Computed values

Crystal; Symmetry; Case; Method; Remark; Result
BiSbTe; Pnma; p-type carriers; HSE06 + SOC; -; "highest power factor normalised by the relaxation time at 300 K 7.9 ×10¹⁰ W/(m K² s); highest power factor normalised by the relaxation time at 600 K 12 ×10¹⁰ W/(m K² s); highest power factor normalised by the relaxation time at 900 K 15 ×10¹⁰ W/(m K² s)"
Bi2CaO6; P-31m; p-type carriers; r²SCAN + SOC; The holes are so heavy that they may hop rather than move in bands, which the calculation assumes; "highest power factor normalised by the relaxation time at 300 K 19 ×10¹⁰ W/(m K² s); highest power factor normalised by the relaxation time at 600 K 25 ×10¹⁰ W/(m K² s); highest power factor normalised by the relaxation time at 900 K 27 ×10¹⁰ W/(m K² s)"
Li3BO3; P21/c; holes; HSE06 + SOC; -; "highest power factor normalised by the relaxation time at 300 K 9.5 ×10¹⁰ W/(m K² s); highest power factor normalised by the relaxation time at 600 K 14 ×10¹⁰ W/(m K² s); highest power factor normalised by the relaxation time at 900 K 14 ×10¹⁰ W/(m K² s)"
SrP; P-62m; p-type carriers; HSE06 + SOC; -; "highest power factor normalised by the relaxation time at 300 K 6.2 ×10¹⁰ W/(m K² s); highest power factor normalised by the relaxation time at 600 K 16 ×10¹⁰ W/(m K² s); highest power factor normalised by the relaxation time at 900 K 26 ×10¹⁰ W/(m K² s)"
Mg3TeSe2; Cc; p-type carriers; r²SCAN + SOC; -; "highest power factor normalised by the relaxation time at 300 K 9.4 ×10¹⁰ W/(m K² s); highest power factor normalised by the relaxation time at 600 K 17 ×10¹⁰ W/(m K² s); highest power factor normalised by the relaxation time at 900 K 20 ×10¹⁰ W/(m K² s)"
PtS; P42/m; holes; r²SCAN + SOC; The undoped crystal's own electrons and holes change the coefficient by 10 μV/K or more up to 10¹⁹ per cm³ at 600 K and up to 10²⁰ at 900 K, and the second set's often at heavier doping and lower temperature too. Those values, of which some even have their sign reversed, hang on the gap, and on giving electrons and holes the same relaxation time. r2SCAN usually makes a gap too narrow. HSE06 gives these bands a gap of 1.19 eV; "highest power factor normalised by the relaxation time at 300 K 32 ×10¹⁰ W/(m K² s); highest power factor normalised by the relaxation time at 600 K 61 ×10¹⁰ W/(m K² s); highest power factor normalised by the relaxation time at 900 K 73 ×10¹⁰ W/(m K² s)"
BaLaAuTeSe2; Cmcm; electrons; r²SCAN + SOC; -; "highest power factor normalised by the relaxation time at 300 K 6.8 ×10¹⁰ W/(m K² s); highest power factor normalised by the relaxation time at 600 K 17 ×10¹⁰ W/(m K² s); highest power factor normalised by the relaxation time at 900 K 26 ×10¹⁰ W/(m K² s)"
TbNaCs2Cl6; Fm-3m; conduction-band electrons; HSE06; -; "highest power factor normalised by the relaxation time at 300 K 17 ×10¹⁰ W/(m K² s); highest power factor normalised by the relaxation time at 600 K 36 ×10¹⁰ W/(m K² s); highest power factor normalised by the relaxation time at 900 K 45 ×10¹⁰ W/(m K² s)"
CaHAsO4·2H2O; Cc; holes; HSE06 + SOC; The holes are so heavy that they may hop rather than move in bands, which the calculation assumes; "highest power factor normalised by the relaxation time at 300 K 6.7 ×10¹⁰ W/(m K² s); highest power factor normalised by the relaxation time at 600 K 7.5 ×10¹⁰ W/(m K² s); highest power factor normalised by the relaxation time at 900 K 7.2 ×10¹⁰ W/(m K² s)"
Sn2CdBeP4; I-4; p-type carriers; r²SCAN + SOC; -; "maximum power factor divided by relaxation time at 300 K with a Seebeck coefficient magnitude of at least 100 μV/K 9.2 ×10¹⁰ W/(m K² s); maximum power factor divided by relaxation time at 600 K with a Seebeck coefficient magnitude of at least 100 μV/K 40 ×10¹⁰ W/(m K² s)"
YKP2O7; Cmcm; p-type carriers; r²SCAN + SOC; -; "highest power factor normalised by the relaxation time at 300 K 13 ×10¹⁰ W/(m K² s); highest power factor normalised by the relaxation time at 600 K 24 ×10¹⁰ W/(m K² s); highest power factor normalised by the relaxation time at 900 K 26 ×10¹⁰ W/(m K² s)"
high tridymite (SiO2); -; conduction-band electrons; HSE06 + SOC; -; "highest power factor normalised by the relaxation time at 300 K 3.5 ×10¹⁰ W/(m K² s); highest power factor normalised by the relaxation time at 600 K 9.3 ×10¹⁰ W/(m K² s); highest power factor normalised by the relaxation time at 900 K 16 ×10¹⁰ W/(m K² s)"